At the RPBE level, NbNi3 [P63/mmc] (remark: +2.11 eV on another face) shows a ΔE_C (RPBE) of 2.45 eV.

According to RPBE, the (01-111) surface of Co2Ni5Ga4Sb4 [R-3m] has a ΔE_C (RPBE) of 2.82 eV.

At the RPBE level, the (20-1) surface of Ni7Pr [C2/m] shows a ΔE_C (RPBE) of 1.57 eV, a ΔE_O (RPBE) of -0.78 eV and a DFT-RPBE ΔΔE_ads(C − O) of 2.35 eV.

According to RPBE, the (111) surface of Ga2Ni [Fm-3m] has a ΔE_C (RPBE) of 3.75 eV, a RPBE adsorption energy of CH3 of 0.76 eV and an energy of adsorption of C minus that of CH3 using the Hammer–Hansen–Nørskov revised PBE (RPBE) functional of 2.99 eV.

At the RPBE level, the (001) surface of Mo2Ru5Zn3 [Cmcm] shows a ΔE_C (RPBE) of 2.92 eV.

According to RPBE, the (0001) surface of Mo3Nb2Ni7P11S2 [P3m1] has a ΔE_C (RPBE) of 4.17 eV, a RPBE adsorption energy of CH3 of 1.29 eV and an energy of adsorption of C minus that of CH3 using the Hammer–Hansen–Nørskov revised PBE (RPBE) functional of 2.89 eV.

At the RPBE level, the (110) surface of CoGe2Ho [Cmcm] shows a ΔE_C (RPBE) of 2.20 eV, a RPBE adsorption energy of CH3 of 0.53 eV and an energy of adsorption of C minus that of CH3 using the Hammer–Hansen–Nørskov revised PBE (RPBE) functional of 1.67 eV.

According to RPBE, the (001) surface of Ga2Ni6RhZn3 [P1] has a ΔE_C (RPBE) of 2.65 eV.